Computed values

GGA-PBEsol run on Sn at the Cu(111)/α-quartz SiO2(0001) coincidence interface with O-terminated SiO2, one solute atom per 0.66 nm², matched at 4:1 surface cells, rotated by 0°, SiO2 strained by 2.8% and 2.8% (remark: not checked against measurements; an idealized interface, with no sites tried inside the SiO2) finished: E_seg at the most favorable segregation site, relative to a substitutional site in bulk Cu (negative if bound) = -0.58 eV
HSE06-D3(BJ)//r²SCAN+rVV10 run on hydroxylated monoclinic HfO2(-111) slab with surface densities of 2.3 terminal OH, 2.3 bridging OH and 2.3 H2O per nm², etch step *Hf + *OH + HBr(g) → *Hf-Br + H2O(g) (HBr turning OH into H2O), 1.31 nm² cell (remark: not checked against measurements) finished: reaction energy at infinite separation of both reactants and products = -0.71 eV, reaction energy before product desorption, relative to the separated reactants = -1.78 eV, E_des of the gaseous product = 1.07 eV
r²SCAN+rVV10 run on β-Si3N4(0001) with 6.0 NH2/nm² and 6.0 NH/nm², band of the antisymmetric C-H stretch of CH3 bonded to Si (2 modes per cell) at the reacting site after the step N-H* + SiMe2(NMe2)2 → N-SiMe(NMe2)2* + CH4, 1.5 nm² cell (remark: such values missed their lab check in r2SCAN+rVV10; the product may have lower forms) finished: harmonic wavenumber of the lowest mode in the band = 3079 cm-1, max. harmonic freq. in the band = 3098 cm-1
HSE06 (relaxed in HSE06) run on self-trapped holes (a peroxide at charge +2) in amorphous InGaZnO4 (cooled at 270 K/ps), on atoms within a few Å of an O site at the top of the valence band, originally bonded to Zn at 1.95 Å, In at 2.10 Å, Ga at 2.12 Å, Ga at 2.13 Å, Fermi level at the conduction band minimum, against the perfect film (remark: a learned potential made the glass; not checked against measurements, and a related check on crystals missed; one site in one model; includes a lasting rearrangement of the glass; the glass itself moved as HSE06 relaxed it) finished: formation energy of the defect in the +2 charge state = 3.38 eV
r²SCAN-D4//ωB97X-D3(BJ) run on TiH3⁺ (isomerized) + SH + 2e⁻ channel in electron-impact ionization of gas-phase TiH3(SH) (remark: not checked against measurements) finished: thermodynamic energy threshold E_thr at 0 K = 10.65 eV
r²SCAN on HSE06 geometries run on m-ZrO2, F_i-H_i associate, charge -1, spin 1/2, about C1 symmetry, nucleus: Zr with 7 O at 2.08 to 2.27 Å, 3.24 Å from the atom with the most spin (remark: hardly checked against measurements for such a metal; this charge is never the stable one; the orbital term is left out, and may be large; the isotropic part lacks core polarization; in a test radical the isotropic part was over 25% off the all-electron value) finished: ⁹¹Zr anisotropic hyperfine coupling constant b (A∥ = a + 2b) = -5.04 MHz
r²SCAN+rVV10 run on bare alpha-Al2O3 (0001), F atom (bonded to Si, and to Al of the surface; F-Si 1.74 Å, F-surface Al 1.84 Å) of intact adsorbed SiF4, coverage 0.73 per nm² (remark: partly dissociated, with a bond stretched by over 18%; a bond of the surface opens) finished: z coordinate relative to the highest non-hydrogen atom of the slab without adsorbate = 1.9 Å
r²SCAN run on an N dangling bond (backed by three Ga) near the interface of Al2O3 on Al0.25Ga0.75N(0001), 1.0 Å into the Al0.25Ga0.75N from interface 2, the N face, (000-1), of Al0.25Ga0.75N against Al2O3, total charge 0, reaction: N• + H2 → N-H + H (remark: one path at one site in one model; not checked against measurements) finished: ΔEFS vs. DB⁰ + H2(g) = -0.01 eV, ΔE of reaction, isolated reactants to isolated products = -0.10 eV
r²SCAN run on Al2 Cu1 [I4/mcm, no. 140], Nb_Cu finished: relaxation volume in a 192-site supercell = 15.6 Å3, minimum interatomic distance between the defect atom and Cu = 2.49 Å, Bader net charge of the niobium atom forming the defect = -0.85 e
r²SCAN+rVV10 run on amorphous SiO2 with 4.1 OH per nm², reaction Ru(PhEt)(Et-chd) → Ru(PhEt)* + Et-chd (Ru(PhEt)(Et-chd) = (1-ethyl-1,4-cyclohexadiene)(ethylbenzene)ruthenium) at a full inhibitor layer of acetic acid (bound by AcOH + OH* → C2H3O2* + H2O; 3.4 per nm²), 1.45 nm² cell (remark: not checked against measurements; from a constrained structure, not a true saddle; one patch of a glass that a learned potential made; the constraint may raise the top; the slab has a lower form; the true top may be higher) finished: ETS relative to the separated reactants = 2.41 eV, activation barrier from the adsorbed state = 3.23 eV, ΔETS = ETS(with inhibitor) − ETS(without inhibitor), best site on each surface = 2.10 eV
optB88-vdW//rev-vdW-DF2 run on C2H5* dissociation to CH3* + CH2* on TaSi2(10-12)-Si (remark: not checked against measurements; the surface itself rearranges) finished: energy of reaction with all species adsorbed separately = -0.08 eV
HSE06 on r²SCAN geometries run on BAs [F-43m], slip by 1/6[11-2] on (111), in the glide set (remark: not checked against measurements) finished: unstable stacking fault energy γ_usf with relaxation only normal to the slip plane = 2615 mJ/m², generalized stacking fault energy (GSFE) at the end of the slip path, relaxed only normal to the fault plane = 51.5 mJ/m²